## Sc2NbVO8 (space group Amm2)
WC results
remark: doubtful: it includes the strain energy of another functional's geometry
energy of formation: -2.97 eV per atom

## ZrTe2 (space group P6_3mc, #186), isolated sheet, 1 layer
HSE06+D3(BJ) results
work function: 4.87 eV

## Ni2CoMoSi5 (space group I-4m2, #119), point defect Ti_Mo, 1 in 5
MS-B86bl results
remark: doubtful: it includes the strain energy of another functional's geometry
substitution energy: -1.73 eV

## HfAt4 (space group P-1, #2), vanadium at the Hf position, 1 in 6
r²SCAN+D3(BJ)-ATM results
theoretical widest gap near the Fermi level: 1.124 eV
theoretical gap between filled and empty levels: 0.140 eV

## (110)-oriented clinopyroxene FeNaGe2O6 surface, 13.1 Å film
HISS results
remark: not the ground state
electron affinity: 4.05 eV

## (100)-oriented NbYAsO surface (space group P4/nmm, #129), 3.9 Å film
HISS results
remark: doubtful: it includes the strain energy of another functional's geometry
surface energy: 1.43 J/m²

## gamma-MoC (space group P-6m2), Ni substituting for Mo, 1 in 18
r²SCAN results
lattice constant a: 2.908 Å
lattice constant c: 2.805 Å
mean distance from the doped site to its 6 nearest neighbours: 2.235 Å
change in volume per atom: -0.653 %

## In4As3Sb (space group P-4m2, #115), point defect V_Sb[0], 32-atom cell
r²SCAN results
mean outward shift of the defect site's first shell of neighbours: -0.318 Å
largest shift of a host atom: 0.318 Å

## In3RhCa3Ge2 (space group P-62m, #189)
r²SCAN+D3(BJ) results
density of states within about 0.2 eV of the Fermi level: 0.582 states/eV per atom

## LaNiO3 (space group R-3c), (11-20) surface, 5.4 Å film
GGA-PBEsol results
net moment: 0.21 μB per atom

## MnFe2Al (space group I4/mmm)
BEEF-vdW results
largest spin moment on one atom: 2.183 μB

## BaLaCuS2Se (space group Cmcm), neutral Ba vacancy, 36-atom cell
GGA-PBEsol results
remark: doubtful
net spin moment of the cell: 0.199 μB
largest spin moment on one atom: 0.027 μB

## (010)-oriented PdCaGe surface (space group P2_1/c, #14), 8.6 Å film
GGA-PBEsol results
density of states within about 0.2 eV of the Fermi level: 0.567 states/eV per atom

## Ru5Cr (space group P1, #1)
MACE-MPA-0 (machine-learned potential) results
volume: 13.6 Å³ per atom

## (10-10)-oriented PtZrSi surface (space group P6_3mc, #186), 10.9 Å film
r²SCAN results
remark: doubtful: the cells may differ in a second way, such as a distortion that only some of them made, so their differences needn't come from the stated change
work function: 4.65 eV

## Ga3Au4La2Sb (space group P-4m2, #115), point defect Ga_La[0], 30-atom cell, from the pure elements
HSE06 results
remark: doubtful: it includes the strain energy of another functional's geometry
defect formation energy: 3.87 eV

## Be8Hf3Zr (space group Fmmm)
OFR2 results
remark: doubtful: it includes the strain energy of another functional's geometry
energy of mixing from Be2Hf and Be2Zr in the P6/mmm structure: 0.833 meV/atom

## (010)-oriented Zn2Ag3F8 surface (space group C2/m, #12), 9.6 Å film
HSE12s results
work function: 7.87 eV

## (11-20)-oriented Sn2Si7C surface (space group R3m, #160), 7.7 Å film
SOGGA results
remark: doubtful: it includes the strain energy of another functional's geometry
surface energy: 1.27 J/m²

## SnNi2Y2, (010)-oriented film, about 11 Å thick
HSE06 results
work function: 3.72 eV

## Sc3Pd2Ge4 (space group C2/m), Al substituting for Ge (9-fold site), 1 in 12
r²SCAN results
substitution energy: 0.26 eV

## (010)-oriented Al3PtTi2 surface (space group Cmmm, #65), 12.0 Å film
LDA results
density of states within about 0.2 eV of the Fermi level: 0.870 states/eV per atom

## (110)-oriented Cu3Ag4 surface (space group C2/m, #12), 10.9 Å film
HSE06 results
remark: doubtful: it includes the strain energy of another functional's geometry
surface energy: 1.06 J/m²

## Hf3Zr2SSe9 (space group Cm), sheet, 1 layer
HSE06+D3 results
ionization potential: 6.18 eV